DFT results

With r2SCAN+rVV10, we obtain for SiF4 on an unpassivated Si(100) wafer surface, p(2×2) with buckled dimers (coverage 0.85 per nm², intact) (remark: at best metastable, as a reacted form is lower in r2SCAN+rVV10) a minimum non-bonding separation of adsorbate F from surface Si of 3.29 Å and a largest Δd(Si-F) on adsorption of 0.006 Å.